* tetragonal ZrTiPd2Cu2In2 in P-4m2, No. 115, Ge on the In site (14-fold site), 1-in-8 replacement: PBEsol density of states within about 0.4 eV of the Fermi energy 0.414 states/eV per atom
* orthorhombic Ru2CoPtAl4 in Cmmm, No. 65: r2SCAN lattice parameter a 5.958 Å, b 11.70 Å, c-axis length 3.005 Å